DFT results

With r2SCAN+rVV10, we obtain for the interface between Tl(0001) and K-ended KMgF3(001) (cubic perovskite type) (remark: this method failed a lab check: a work of adhesion's change between two substrates) an ideal work of separation of 0.250 J m-2, a work of adhesion (lesser of the work of separation and twice the metal surface energy) of 0.254 J m-2 and a contact angle of 117 deg.

Calculations on P-3m1 AgScSe2(10-10) on P-3m1 SrMg2As2(0001) with r2SCAN+rVV10 with HSE06 band edges yield a VBM of AgScSe2 relative to SrMg2As2 of -0.0848 eV and a CBM of AgScSe2 relative to SrMg2As2 of -0.592 eV.

Calculations on R-3 MgTiO3(10-14) on R-3 Zn2SiO4(11-20) with r2SCAN+rVV10 with HSE06 band edges yield a VBM of MgTiO3 relative to Zn2SiO4 of -0.264 eV and a CBM of MgTiO3 relative to Zn2SiO4 of 0.152 eV.

Calculations on Sc3InN(100) on a Ba2ZnAs2(110) substrate, lattice match 2 with r2SCAN+rVV10 (remark: this method failed a lab check: work of separation) yield an ideal work of separation of 1.50 J m-2.